First-principles data

IrNb3Si4 in Pm was studied in GGA-PBEsol, where its formation energy from the elements equals -0.52 eV atom⁻¹.
MnTm2Ge3 in C2/m was studied in GGA-PBE, where its formation energy from the elements equals -0.55 eV atom⁻¹.
TiSnSe4 in Imma was studied in r²SCAN, where its formation energy from the elements equals -0.80 eV atom⁻¹.
Within rev-vdW-DF2, ReSnW2S8 in P3m1 (remark: doubtful: it includes the strain energy of another functional's geometry) is found to have a formation energy from the elements of -0.56 eV atom⁻¹.
Within PBE+U, Fe2K2Rb4O5 in C2/m is found to have a formation energy from the elements of -1.47 eV atom⁻¹.
Sn3C2Ge in P3m1 was studied in TPSS (remark: doubtful: it includes the strain energy of another functional's geometry), where its formation energy from the elements equals 0.66 eV atom⁻¹.
Cs4Si3Te3 in Fmm2 was studied in LAK (remark: doubtful: it includes the strain energy of another functional's geometry), where its formation energy from the elements equals -0.40 eV atom⁻¹.
VTiNb2S8 in Cm was studied in r²SCAN (remark: doubtful: it includes the strain energy of another functional's geometry), where its formation energy from the elements equals -1.00 eV atom⁻¹.